Compound; System; Functional; Remark; Number of free electrons per dopant atom; Theoretical band gap Eg of the undoped host [eV]
InAlP2 (P-4m2) with Si on 6.25% of the In sites (6.8×10²⁰ cm⁻³); ordered alloy, periodic array of neutral dopants, at the undoped r2SCAN lattice, no spin-orbit coupling; HSE06 on r2SCAN geometries; not checked against measurements; 1; 2.267